{"formula": "amorphous Ta2O5 surface bearing 4.7 OH groups per nm²", "case": "reaction Ru(tmm)(CO)3 → Ru(tmm)(CO)2* + CO (Ru(tmm)(CO)3 = tricarbonyl(trimethylenemethane)ruthenium) at a full inhibitor layer of trimethoxy(propyl)silane (bound by Si(nPr)(OMe)3 + H* → SiC5H13O2* + CH4O; 1.6 per nm²), at a gas pressure of 10 Pa, in a 1.27 nm² simulation cell", "xc": "transition-state theory on ωB97M-V//r²SCAN+rVV10", "remark": "not checked against measurements; an unconfirmed saddle; one patch of a glass that a learned potential made; the slab has a lower form; with estimated vibrations", "Arrhenius activation energy of the reaction from the adsorbed state (250 °C) [eV]": 1.60, "log10 of the rate constant of the reaction from the adsorbed state in s⁻¹ (250 °C)": -2.7, "log10 of the reverse rate constant in s⁻¹ (250 °C)": 6.0, "log10 of the reaction probability per collision (250 °C)": -14.4}
{"formula": "Al-doped Mo(111) (one substitutional Al in the topmost layer)", "xc": "rev-vdW-DF2", "height of Al above the clean surface's top atoms [Å]": 0.15, "displacement of Al from the lattice site [Å]": 0.15, "distance from Al to the nearest Mo [Å]": 2.66, "Bader charge of Al [e]": 0.50, "largest displacement of a host atom [Å]": 0.07}
{"formula": "gaseous S3", "case": "name: trisulfur", "xc": "ωB97M-V//ωB97X-D3(BJ)", "ground-state spin multiplicity": 1}
{"formula": "gaseous HfMe(NMe2)2", "case": "name: bis(dimethylamido)(methyl)hafnium", "xc": "B2GP-PLYP-D3(BJ)//ωB97X-D3(BJ)", "remark": "not checked against measurements", "vertical ionization energy [eV]": 5.71, "adiabatic ionization energy [eV]": 5.50, "vertical electron affinity [eV]": 0.24, "adiabatic electron affinity [eV]": 0.25, "anion vertical detachment energy [eV]": 0.34}
{"formula": "TaP", "sg": "I41md", "case": "free-standing 0.92 nm diameter [110] nanowire, 20 atoms per repeat, as Ta10P10, 300 K, current along the wire, by projection on atomic spheres", "xc": "DFT-r2SCAN", "share of the ballistic conductance (on the undercoordinated atoms) [%]": 76.0}
{"formula": "gaseous InF2Cl", "case": "name: chlorodifluoroindium", "xc": "ωB97M-V//ωB97X-D3(BJ)", "In 5s share of the extra electron's orbital in the relaxed anion [%]": 46, "In 5p share of the extra electron's orbital in the relaxed anion [%]": 20, "F 2p share of the extra electron's orbital in the relaxed anion [%]": 14, "Cl 3p share of the extra electron's orbital in the relaxed anion [%]": 13, "share of the extra electron's orbital in the relaxed anion that lies outside the free atoms' occupied shells [%]": 7, "root-mean-square radius of the extra electron's orbital in the relaxed anion [Å]": 1.9}
{"formula": "Mg + Sc system (two neutral atoms in free space)", "case": "lowest-energy electronic solution found, classical scattering integral over the repulsive part of the pair potential, Mg impact on Sc at rest, energy as E_lab", "xc": "scalar-relativistic r²SCAN", "remark": "not checked against measurements", "nuclear stopping cross section (at 154 eV) [eV Å²]": 222, "nuclear stopping cross section (at 462 eV) [eV Å²]": 343, "nuclear stopping cross section (at 1541 eV) [eV Å²]": 508, "nuclear stopping cross section (at 4622 eV) [eV Å²]": 659}
{"formula": "Ti-O bond breaking by HCl(aq) in TiO2 modeled as a TiF3-OTi(OH)3 cluster", "case": "1 M pre-complexed etchant, +3 explicit H2O, new metal-ligand bond forms first", "xc": "LC-ωPBE-D3(BJ)/SMD//B3LYP-D4", "remark": "this method missed its lab check; the change with temperature is unreliable; the metal has fewer neighbors than in many solids, so may react far more easily than its film; the metal may hold too few waters; ωB97M-V's barriers on metals are below measured ones; forms with a further bridge, which can be much lower, were left out", "log10 of the Eyring rate per bond in s⁻¹ (80 °C, 1 mol/L of preassociated etchant)": 4.7}
{"formula": "free-standing (110) film of 16 cation layers cut from zinc blende (F-43m) AlN", "case": "indices defined for lattice constants 4.4, 4.4, 4.4 Å, nothing adsorbed", "xc": "r²SCAN+rVV10", "remark": "not checked against measurements; the k-mesh can miss a band edge", "ionisation energy (mean of both faces) [eV]": 5.87, "electron affinity (mean of both faces) [eV]": 2.58, "calculated band gap (counting any surface states) [eV]": 3.3}
{"formula": "(3 -1 -4)/(-1 -5 4) asymmetric boundary (θ = 105°) in the C54 phase of TiSi2", "case": "with a the shortest axis and c the longest", "xc": "DFT-r2SCAN", "excess volume per area [Å]": 0.10, "shortest Si-Si distance [Å]": 2.29, "shortest Si-Ti distance [Å]": 2.45, "shortest Ti-Ti distance [Å]": 2.90}
{"formula": "the aqueous equilibrium [Zr(OH)2(H2O)6]²⁺ + H4SiO4 ⇌ [Zr(H3SiO4)(OH)(H2O)6]²⁺ + H2O", "case": "ligand, in any protonation state: silicate", "xc": "PBE0-D3(BJ)/SMD//B3LYP-D4 with 12 explicit outer waters", "remark": "not checked against measurements, and ωB97M-V/SMD's mean absolute error on binding constants is 1.8 log units", "log10 of the equilibrium constant at 25 °C": 4.2}
{"formula": "one added water molecule (whole or as two hydroxyls) in amorphous In-Zn oxide (In:Zn = 1:3)", "case": "at a site beside a void where it rests at charge 0 as two hydroxyls, with O bonded to Zn at 1.95 Å, Zn at 2.09 Å, Zn at 2.13 Å, and O bonded to Zn at 2.01 Å, In at 2.19 Å, Zn at 2.46 Å", "xc": "HISS", "remark": "a learned potential made the glass; not checked against measurements, and a related check on crystals missed; one site in one model; includes a lasting rearrangement of the glass", "energy as two hydroxyls less that as the whole molecule [eV]": -0.76}